First-principles data

Within r2SCAN meta-GGA, an additional Br atom in a-TaN (averaged over cells) (remark: not checked against measurements; a site's energy may be too low, if the glass itself settled; a most stable site has a host atom moved to another place, and a lower one may have been missed; a cell of the glass isn't fully settled; a learned potential made the glass) is found to have a zero-point correction to the solution energy at the most stable site from Br2 gas of 0.02 eV.